Simulation summary

YScAuAg, (110) film, about 10 Å thick, with Zn for the outermost Ag by DFT (LDA) => density of states within about 0.2 eV of the Fermi level 1.000 states/eV per atom
RhNi3Al4 [P4/mmm], Pt substituting for Rh, 1 in 4 by DFT-r2SCAN => density of states within about 0.4 eV of the Fermi level 0.412 states/eV per atom
ZrSnS₂Te₂ [Pm, no. 6], freestanding sheet, 5-layer stack by r2SCAN+D3(BJ) (remark: doubtful) => work function 5.6 eV
Ti₂WCu₄Al [P2₁/m, no. 11] by rev-vdW-DF2 (remark: doubtful: it includes the strain energy of another functional's geometry) => formation energy 0.0 eV/atom
HfWTi₂O₈ [C2/m, no. 12] by DFT-PBEsol (remark: doubtful: it relaxed to a cell whose proportions differ from the given one's by over 8%) => density of states within about 0.4 eV of the Fermi level 0.532 states/eV per atom, largest spin moment on one atom 0.000 μB
Ti₂IrRh₉ [P4/mmm, no. 123], neutral point defect Rh_{Ir}, 48-atom host supercell by r2SCAN+SOC => density of states within about 0.4 eV of the Fermi level 0.867 states/eV per atom
AgInSn₃ [C2/m, no. 12] by OFR2 => density of states within about 0.2 eV of the Fermi level 0.462 states/eV per atom
(001) Rb₂TlBr₃ surface [Immm, no. 71], film 14.3 angstroms in thickness by DFT-HSE06 => mean distance to the nearest neighbour 3.358 Å, distance between the film's outermost nuclei 12.01 Å, shortest distance between two atoms 3.309 Å
Ti₆CSb [R3̄, no. 148], point defect Ge_{Sb}, 1 of 4 replaced by PET-OMat-S (machine-learned potential) => substitution energy 0.0 eV
Sc₅IrZn₄ [P4/mmm, no. 123] by DFT-r2SCAN => lattice constant a 3.297 Å, lattice constant c 16.61 Å, density 6.240 g/cm³, mean distance to the nearest neighbour 2.849 Å, shortest distance between two atoms 2.800 Å
(110) LaCu₂F₆ surface [C2/m, no. 12], film 3.7 angstroms in thickness by HISS (remark: doubtful: this k-mesh is coarse for a metal) => ionization energy 5.0 eV
AgInTiS₃, (010) slab, about 8 Å thick, orientation given in the ordered crystal's axes, with mercury in place of the outermost indium by DFT-r2SCAN => density of states within about 0.2 eV of the Fermi level 0.332 states/eV per atom
MnBiS₂Cl [Pnma, no. 62], neutral point defect V_{Cl}, relative to the pure elements, supercell of 40 atoms by MACE-MPA-0 (machine-learned potential) (remark: not the ground state) => formation energy 2.3 eV
SrRuP₂O₈ [C2/m, no. 12], point defect Si_{P}, 1 of 6 replaced by r2SCAN+D3(BJ)-ATM => net spin moment of the cell 7 μB, largest spin moment on one atom 1.425 μB
TaW₂Mo [Fm3̄m, no. 225], neutral point defect V_{Ta}, relative to the pure elements, supercell of 32 atoms by DFT-r2SCAN => formation energy 4.6 eV
WSTe, neutral S vacancy in a sheet, 36-atom cell, from the pure elements by vdW-DF-cx (remark: doubtful: it includes the strain energy of another functional's geometry) => formation energy 3.4 eV